Simulation summary

PBEsol gives full-Heusler ScPd2Sn a mean density of states in a window of roughly ±0.2 eV centred on EF of 0.482 states/eV per atom and a ⟨vF⟩ of 4.939 10⁵ m/s. PBEsol predicts that Hf(Ta) (site 1 of 2) in TiTaC (space group R3m) (1 in 8) has an energy of substitution of -0.1 eV. PBEsol gives neutral F(i) in ordered Hf0.5Ti0.5Se2 (space group Imma) (24-atom cell) a calculated gap between the highest occupied and lowest unoccupied levels of 0.000 eV. r2SCAN gives Fe5Co3PdNi (space group P4mm) (remark: doubtful: it relaxed to a cell whose proportions differ from the given one's by over 8%) a C13 of 177.5 GPa, a C33 of 214.4 GPa, a C44 of 125.1 GPa, a maximum spin magnetic moment on a single atom of 3.235 μB, a Poisson's ratio (Hill) of 0.345 and a vL (polycrystal) of 5.634 km/s. PET-OMat-S+D3(BJ) (machine-learned potential) predicts that Ba2Sr2CuAgSb2 (space group P-4m2) has a volume of 32 Å^3/atom. PBEsol predicts that a neutral Li interstitial in CaB2H8 (space group P42/m) (44-atom cell) has a maximum change in position of a host atom of 0.663 Å. SCAN+rVV10 gives a sheet of HfPt2S3Se3 (space group Cm) (2 layers) a calculated smallest direct gap of 1.032 eV. HSE06 predicts that neutral I(Br) in Rb2TiBrI5 (space group I4mm) (36-atom cell, from the pure elements) has a defect formation energy of 0.6 eV.